Simulation summary

PET-OMat-S (machine-learned potential) predicts that a Sn-for-S substitution (site 7 of 7) in Ag4 Cd1 Ge2 S7 (Cc, no. 9) (site fraction 1/14) has a substitution energy of 1.72 eV. r2SCAN+rVV10 predicts that a Si-for-P substitution (site 1 of 6) in In2GaP3 (indium gallium phosphide) (Cm, no. 8) (8.33% Si doping) has a computed widest gap near the Fermi level of 1.065 eV and a computed gap between filled and empty levels of 0.000 eV. r2SCAN+D3(BJ)-ATM gives an As-for-O substitution (site 1 of 2) in ramsdellite titanium(IV) oxide (Pnma, no. 62) (site fraction 1/16) a substitution energy of 7.20 eV. LDA gives a neutral native Ga interstitial in Hf5Ga3 intermetallic (P6_3/mcm, no. 193) (calculated in a cell of 32 atoms) a density of states within about 0.4 eV of the Fermi level of 0.805 states/eV per atom.